Computed values

r2SCAN+rVV10 predicts that a bilayer of α-In2Se3 (fourfold side up) on α-In2Se3 (fourfold side down) midway between AbBcA BaCcB and AbBcA CbAaC stacking (at +4% biaxial strain, sites lettered from the bottom, anions in capitals) (remark: not checked against measurements) has a total energy relative to the AbBcA BaCcB stacking of 29.53 meV per unit cell and an interlayer separation measured between the facing planes of atoms of 3.122 angstrom.